InAl2S3 [C2/m, no. 12]; HSE06+D3(BJ); mean electron effective mass: 0.56 electron masses
PdPt7Si4 [I-42m, no. 121]; DFT (r2SCAN); density of states within about 0.4 eV of the Fermi level: 0.266 states/eV per atom
ordered Sn0.5Ge0.25Si0.25 [P3m1, no. 156]; DFT-PBEsol; bulk modulus: 55 GPa
CsRb2BiF6 [R3]; DFT (r2SCAN); volume: 23 Å³ per atom
Cu2MnSnTeSe3 [Cm, no. 8]; hybrid DFT (HSE06) (remark: doubtful); calculated band gap: 0.7 eV
In4S4TeSe [Imm2]; DFT-PBEsol; volume: 31 Å³ per atom
Cu2CdPbS2Se2 [C2, no. 5]; DFT (r2SCAN); lowest optical phonon at the zone centre (negative if imaginary): 54.03 cm⁻¹
BeCdSn2Sb4 [I-4, no. 82]; DFT (r2SCAN); density: 5.591 g/cm³; mean distance to the nearest neighbour: 2.612 Å; lattice constant a: 6.292 Å; lattice constant c: 12.69 Å; mean distance from the Sb site to its first shell of neighbours: 2.485 Å